Simulation summary

When SiBr₂I₂ adsorbed on Si-terminated t-MoSi₂(112) is calculated with rev-vdW-DF2 (remark: an adsorbate has partly split), the change in zero-point energy upon adsorption is -0.02 eV, the net atoms-in-molecules (AIM) charge of the adsorbate is -0.84 e, the work function shift on adsorption at 1 adsorbate per 1.24 nm² is 0.37 eV and the largest harmonic frequency of the adsorbed species is 347 1/cm.

We ran r²SCAN with HSE06 band edges on a cobalt substitutional on gallium in wurtzite GaN (P6₃mc) (remark: a further charge may be stable; this method missed its lab check) and found that its most positive stable charge state is 2 e and its lowest value of q among the stable charge states is -1 e.

We ran r²SCAN+rVV10 on the reaction acetone → C3H5O* + H* (as an enolate) on amorphous Al₂O₃ film surface with an areal OH density of 7.2/nm² (1.11 nm² supercell) (remark: one patch of a glass that a learned potential made; other bonds change too; the slab has a lower form) and found that its H–O separation at the saddle point for the bond that forms is 1.23 Å, its O–Al separation at the saddle point for the bond that forms is 1.84 Å, its dTS(C–H) of the bond cleaved in the reaction is 1.45 Å and its TS imaginary frequency (lower bound) is 1042 1/cm.

When PdS(g) + e⁻ → Pd(g) + S⁻(g) is calculated with CCSD(T)//ωB97X-D3(BJ) (remark: not checked against measurements), the thermochemical reaction threshold ΔE(0 K) is 0.65 eV.

We ran DFT-r2SCAN on an O atom (bonded to 2 In and 1 Zn; 2.58 Å from the defect) at interstitial H (charge -1; as H on metal; nearest metals In at 1.8 Å, Zn at 1.9 Å, In at 2.3 Å, Ga at 2.5 Å and Zn at 3.4 Å) in non-crystalline In–Ga–Zn oxide with [In]:[Ga]:[Zn] = 5:1:3 (remark: such values missed their lab check; a learned potential made the glass; usually not the lowest form at this charge) and found that its ¹⁷O quadrupolar coupling constant C_Q is 5.13 MHz and its quadrupole asymmetry parameter η is 0.51.

We ran LAK on r²SCAN geometries on an In atom (bonded to 5 O; 2.74 Å from the defect) at interstitial H (charge -1; as H on metal; nearest metals Ga at 1.6 Å, In at 2.7 Å, Zn at 2.8 Å, In at 3.1 Å and Ga at 3.5 Å) in amorphous In-Ga-Zn oxide (In:Ga:Zn = 2:2:1) (remark: such values missed their lab check, which had only other elements; a learned potential made the glass; usually not the lowest form at this charge; includes a lasting rearrangement of the glass) and found that its ¹¹⁵In NQCC (C_Q) is 212 MHz.

When tetrakis(dimethylamido)hafnium adsorbed on a full inhibitor layer of CF3COOH (bound by CF3COOH → C2O2F3* + ½ H2; 6.3 per nm²) on bare ruthenium(0001) (1.57 nm² supercell) is calculated with transition-state theory on optB88-vdW//r²SCAN+rVV10 (remark: not checked against measurements; the adsorbed precursor is ionized, so this holds only at about one per cell; with estimated vibrations), the Arrhenius activation energy of molecular desorption at 250 °C is 1.07 eV, the common logarithm of k_des in s⁻¹ for the molecularly adsorbed species leaving intact at 150 °C is 6.3, the common logarithm of k_des in s⁻¹ for the molecularly adsorbed species leaving intact at 250 °C is 8.8 and the common logarithm of k_des in s⁻¹ for the molecularly adsorbed species leaving intact at 350 °C is 10.4.

When a boron substitutional on arsenic in ZB AsGa (global-minimum configuration found for each charge state) is calculated with DFT-r2SCAN, the transition level ε(0/2−) measured from the VBM is 0.05 eV, the pressure dependence of the (0/-2) level above EV, d(ET − EV)/dP is 2 meV/GPa and the ∂(E_CBM − ε(0/-2))/∂P is 109 meV/GPa.

When an N atom (bonded to 2 C and Si) of intact adsorbed SiH2(NMe2)2 on bare NiSi(010), in the setting Pnma, whose b is the shortest axis (coverage 0.89 per nm²) is calculated with r²SCAN+rVV10 (remark: the thin slab distorts; the surface is metastable, as it has a lower form), the d(N–C) is 1.45 Å, the d(N–Si) is 1.70 Å and the height h above the top non-H atom of the adsorbate-free slab is 3.5 Å.

We ran PBEsol on HSE06 geometries on an oxygen–zirconium divacancy in HfO₄Zr (Pc) (polar orthorhombic phase, Hf and Zr in alternate (001) planes, charge -1, spin 1/2, on the O site with 1 Hf and 2 Zr at a mean 2.11 Å, about C1 symmetry, nucleus: Hf with 7 O at 2.04 to 2.26 Å, 2.09 Å from the atom with the most spin) (remark: this charge is never the stable one; the isotropic part lacks core polarization) and found that its isotropic hyperfine coupling constant of ¹⁷⁷Hf is -18.4 MHz and its ¹⁷⁷Hf dipolar HFC A_dip (A∥ = A_iso + 2A_dip) is 0.32 MHz.

We ran r²SCAN-D4//ωB97X-D3(BJ) on the gas-phase dissociative electron attachment e⁻ + GaH(OtBu) → Ga(OtBu) + H⁻ (remark: not checked against measurements) and found that its thermochemical reaction threshold ΔE(0 K) is 0.53 eV.

We ran B2GP-PLYP-D3(BJ)//ωB97X-D3(BJ) on the gas-phase DEA pathway of AgCl(CO) with AgCl⁻ as the ionic fragment and CO as the neutral fragment (remark: not checked against measurements) and found that its thermochemical reaction threshold ΔE(0 K) is -0.35 eV.

When a Ga atom (bonded to 6 O; to 5 O without the defect; 2.63 Å from the defect) at interstitial H (charge -1; as a hydroxyl; nearest metals In at 2.6 Å, Ga at 2.6 Å, In at 2.8 Å, In at 2.8 Å and In at 3.1 Å) in amorphous indium-gallium oxide (3:1 In:Ga) is calculated with DFT-r2SCAN (remark: not checked against measurements; a learned potential made the glass; it may ionize in a larger cell; metals trap two of the electrons, and in HSE06 such forms are almost never as stable as charge +1; includes a lasting rearrangement of the glass; without the cell's charged background, about 0.2 eV higher per unit of positive charge; with the core hole its sign may differ), the ΔEB(Ga 1s, initial state) with respect to the pristine-film Ga average is -0.32 eV and the initial-state ΔBE(Ga 1s) vs. the same atom without the defect is -0.11 eV.

When ZrCl₄ on non-crystalline SiO₂ with 2.1 O–SiMe3 and 2.1 OH per nm² (associative (non-dissociative) adsorption at 0.69 nm⁻²) is calculated with ωB97M-V//r²SCAN+rVV10 (remark: not checked against measurements; distant slab atoms move, so it may depend on the cell's size; one small patch, and a learned potential made the glass; the surface is metastable, as it has a lower form), the electronic adsorption energy ΔE_ads, exothermic negative is -1.56 eV.

When interstitial Ca in a-SiCN:H with 39 at.% H (charge state q = 0, lowest-energy site per supercell, averaged over supercells) is calculated with HSE06 on r²SCAN geometries (remark: not checked against measurements; the glass is a bond-switching model), the solution energy (atomic Ca reference) is -2.30 eV.

We ran ωB97X-D3(BJ) on the gas-phase reaction Si(CH3)3(NHSi(CH3)3) + cyclo[OSiH2OSiH2OSiH2OSiH2] → Si(CH3)3(NHSiH2OSiH2OSiH2OSiH2OSi(CH3)3) (second reactant: a molecular model of a siloxane ring of four Si; surface modeled: silica) and found that its molar reaction entropy ΔrS at T = 298 K and p = 1 bar is -171.6 J/(mol K) and its reaction zero-point energy change ΔE_ZPE is 4.0 kJ/mol.

We ran DFT-r2SCAN on P42/nmc HfO₂ containing 3.12 cation% Sn and non-compensating O vacancies on 3.12% of the O sublattice (zero external stress, random alloy modelled by one Hf₃₁SnO₆₂ SQS) (remark: not checked against measurements; the tetragonal cell has distorted in this method) and found that its shortest pseudocubic lattice parameter is 5.062 Å, its intermediate edge length of the pseudocubic cell is 5.089 Å and its longest pseudocubic lattice constant is 5.211 Å.

We ran r²SCAN+rVV10 on a surface Si atom (bonded to 3 Co and Si, and to F of the adsorbate; level with the adsorbate-free surface's top heavy atom) beside reacted MoF6 (split into F4Mo (on Co and Si) and 2 × F (on Si)) on (111)-oriented CoSi₂ with a bare surface ending in the atomic planes Si, Co, Si (adsorption density 0.91 nm⁻²) (remark: other products may be lower) and found that its smallest bonded Si–Co distance is 2.21 Å, its maximum Si–Co bond length is 2.30 Å, its Si–Si bond length is 2.60 Å and its distance from surface Si to the bonded F atom of the adsorbate is 1.71 Å.

When Pt at the Pd site of monolayer PdSe₂ in the pentagonal phase (free-standing) is calculated with DFT-HSE06 (remark: a hybrid suits the metal reservoir poorly; not checked against measurements), the formation energy when neutral (from fcc Pt and fcc Pd) is -0.05 eV.

We ran B2GP-PLYP-D3(BJ)//ωB97X-D3(BJ) on the gas-phase dissociative electron attachment e⁻ + ZnH(OEt) → Zn(OEt) + H⁻ (remark: not checked against measurements) and found that its thermochemical reaction threshold ΔE(0 K) is 2.85 eV.

We ran r²SCAN+rVV10 on single Ca atom on freestanding 1H-WS₂ monolayer with two adjacent S column vacancies (four S atoms missing) (remark: this method missed its lab check) and found that its E_ads at the most favorable site, referenced to the isolated atom, positive for binding is 4.05 eV, its transition-state energy relative to the isolated atom, for passage through the sheet is 0.15 eV, its ΔE at the most stable site vs. bulk Ca is -1.81 eV, its energy relative to bulk Ca at the transition state for passing through is 2.39 eV, its energy at the global minimum site vs. adatom on the pristine sheet is -2.83 eV and its transition-state energy for passing through the sheet, relative to an adatom on the pristine sheet is 1.37 eV.

We ran r²SCAN+rVV10 on a substrate-free HfO₂ film 8 cation layers thick, cut parallel to the (011) plane of the monoclinic P21/c crystal (adsorbate density 2 H₂O/37 Å² on each face) (remark: not checked against measurements; sensitive to the arrangement of H; the k-mesh can miss a band edge) and found that its mean electron affinity χ of the two faces, referenced to the bulk conduction band minimum is 2.23 eV.

We ran ωB97M-V/SMD//B3LYP-D4 on the second intermediate in the aqueous cleavage of the Zr-N bond of ZrF3-NHZr(OH)3 (a cluster model of the oxidised surface of a nitride of Zr) by HF2⁻ (3 further explicit waters, etchant at 1 mol/L, a path on which the metal first binds the new group; at this point: with the bond whole and a new group other than water on the metal) and found that its WBI(Zr–N_leaving) is 0.45, its intrinsic atomic orbital partial charge on the central zirconium atom is 1.87 e and its leaving N atom charge (IAO) is -1.00 e.

When gaseous Te(NH2)(NEtMe)⁻ (doublet, anion of: amido(ethylmethylamido)tellurium) is calculated with ωB97X-D3(BJ), the shortest centre–ligand Te–N bond distance is 2.216 Å, the largest Te–N separation between centre and ligand is 2.235 Å and the N-Te-N bond angle is 152 °.

When solid Ga(C11H24NOS)3 (C11H24NOS has SMILES CCN(CC)CC([O-])CSC(C)(C)C) (molecular crystal, space group P1̄, Z = 2 in the primitive cell) is calculated with rev-vdW-DF2, the mass per unit volume is 1.199 g cm⁻³.

We ran r²SCAN+rVV10 on sphalerite-type ZnO with Sr occupying 8.33% of the cation sublattice (zero external stress, random alloy modelled by one Zn₄₄Sr₄O₄₈ SQS) and found that its Zn effective coordination number is 4.0, its average bond length of Zn is 1.972 Å, its Sr effective coordination number is 4.0, its average bond length of Sr is 2.346 Å, its O effective coordination number is 3.8 and its average bond length of O is 1.978 Å.

We ran rev-vdW-DF2//r²SCAN+rVV10 on the removal of one surface atom as SiCl2(g) on Si(111), with one H on each top Si atom, after adsorbing 1.7 HCl per nm² (1.15 nm² cell) (remark: not checked against measurements; a rebuilt layer, which a real surface needn't reach; an upper bound) and found that its E_rem, lowest value among the sites found, any ligands sourced from the surface is 4.43 eV.

We ran rev-vdW-DF2//r²SCAN+rVV10 on the reaction N-H* + MoO2Cl2 → N-MoO2Cl* + HCl at a full inhibitor layer of acetic acid (bound by AcOH + NH2* → C2H3O2* + NH3; 4.3 per nm²), less one molecule per cell, on amorphous Si₃N₄, surface groups: 4.3 NH₂/nm² + 4.3 NH/nm² (1.16 nm² supercell) (remark: not checked against measurements; its edge-sharing tetrahedra may be unusually reactive; one patch of a glass that a learned potential made; the slab has a lower form) and found that its apparent activation energy relative to the separated reactants is 0.07 eV, its Ea from the adsorbed state is 1.14 eV, its E(adsorbed products) − E(separated reactants) is -0.29 eV and its ΔE_rxn (separated reactants → separated products) is 0.07 eV.

When a titanium interstitial defect in Al₃N₄Y (Cm) (atomically ordered alloy) is calculated with DD-RSH-CAM (remark: this charge state isn't settled), the minimum Ti–N interatomic distance in charge state +4 is 1.88 Å, the minimum Ti–N interatomic distance in charge state +3 is 1.91 Å, the minimum Ti–N interatomic distance in charge state +1 is 2.13 Å and the minimum Ti–N interatomic distance in charge state -3 is 2.10 Å.

When the gas-phase dissociative ionization e⁻ + AuMe(CO) → AuMe + CO⁺ + 2 e⁻ is calculated with ωB97M-V//ωB97X-D3(BJ) (remark: not checked against measurements), the thermochemical reaction threshold ΔE(0 K) is 15.64 eV.

We ran HSE06 on r²SCAN geometries on an In atom (bonded to 5 O; 3.65 Å from the defect) at interstitial H (charge -1; as a hydroxyl; nearest metals Ga at 2.4 Å, In at 2.6 Å, In at 2.7 Å, Zn at 3.3 Å and In at 3.6 Å) in non-crystalline In–Ga–Zn oxide with [In]:[Ga]:[Zn] = 3:1:2 (remark: such values missed their lab check, which had only other elements; a learned potential made the glass; it may ionize in a larger cell; metals trap two of the electrons, and in HSE06 such forms are almost never as stable as charge +1) and found that its ¹¹⁵In NQCC (C_Q) is 191 MHz.

We ran PBEsol on HSE06 geometries on a fluorine substitutional on oxygen in hexagonal La₂O₃ (charge 0, spin 1/2, on the O site with 6 La at a mean 2.73 Å, about C3v symmetry, nucleus: O with 4 La at 2.33 to 2.46 Å, 2.46 Å from the atom with the most spin, mean of 3 alike) (remark: this charge is never the stable one; the defect's images may have set the spin's place) and found that its Fermi contact hyperfine coupling a_iso of ¹⁷O is -0.23 MHz, its anisotropic part b of the ¹⁷O hyperfine interaction (A∥ = a_iso + 2b) is -2.64 MHz and its integrated spin magnetization in the atom's Voronoi volume is 0.053 electrons.